CrF6InSn (space group P3) / r2SCAN+rVV10 (remark: doubtful) / electron effective mass: 1.18 electron masses
BrHN2Sr4 (space group R-3m) / optB88-vdW / electron effective mass: 0.84 electron masses
Al2InN4Sc (space group P2/m) / GGA-PBEsol (remark: doubtful) / electron effective mass: 0.55 electron masses
AlGaLi2Se4 (space group I-4) / HSE / electron effective mass: 0.28 electron masses
HfI6V (space group P-31m) / r²SCAN (remark: not the ground state) / electron effective mass: 0.79 electron masses
Ba4SeTe3 (space group Cmmm) / r²SCAN (remark: doubtful) / electron effective mass: 0.39 electron masses
CaF4Pb (space group I41/amd) / MS0 / electron effective mass: 0.93 electron masses
BrCaCsI3K (space group Imm2) / r²SCAN / electron effective mass: 0.36 electron masses